{"formula": "Tl₂EuNa", "sg": "Fm3̄m, no. 225", "xc": "DFT (r2SCAN)", "volume [Å³ per atom]": 28.4}
{"formula": "Au₃Ge", "sg": "I4/mmm, no. 139", "xc": "DFT (r2SCAN)", "volume [Å³ per atom]": 17.7}